DFT results

Formula; System; Method; Remark; Valence band maximum below the vacuum level [eV]
aluminium monoselenide; two-dimensional (2D) nanosheet, uniaxial Δa/a0 = +1.5% at fixed transverse dimensions, with a the shortest lattice vector; PBEsol+D3(BJ); -; 5.10
diyttrium trisulfide; two-dimensional (2D) nanosheet; HSE06@PBE; -; 7.78
PtSe2; sheet, +1% uniaxial strain in its plane, at right angles to a shortest lattice vector; DFT (LDA); -; 5.92
SnSSe; two-dimensional (2D) nanosheet; rev-vdW-DF2; doubtful; 6.20
GePH₆F; two-dimensional (2D) nanosheet; DFT-PBEsol; doubtful; 7.24
ordered PbS₀.₅Se₀.₅; two-dimensional (2D) nanosheet; HSE06@PBE; doubtful; 4.49
SnS2; sheet; LAK; -; 7.36
germanium(II) iodide; two-dimensional (2D) nanosheet; DFT-PBE; -; 5.97
ordered GaSe₀.₅S₀.₅; two-dimensional (2D) nanosheet, biaxially strained in plane by -2%; revPBE; doubtful; 6.04
MoSSe; two-dimensional (2D) nanosheet; DFT-PBE; doubtful; 6.00
indium monobromide; two-dimensional (2D) nanosheet; HSE06@PBE; -; 5.35
SnGeSeTe; two-dimensional (2D) nanosheet, in-plane uniaxial ε = +1.6%, ⊥ shortest lattice translation; DFT (LDA); doubtful; 4.19
W2SeTe3; sheet, +3% uniaxial strain in its plane, at right angles to a shortest lattice vector; rev-vdW-DF2; doubtful; 4.68
MoSeTe; sheet; TPSS; doubtful; 5.55
VOBr; sheet, +0.75% biaxial strain in its plane; DFT-r2SCAN; -; 5.59
Bi4SeTe5; sheet, +1.2% uniaxial strain in its plane, at right angles to a shortest lattice vector; HSE06@PBE; -; 5.56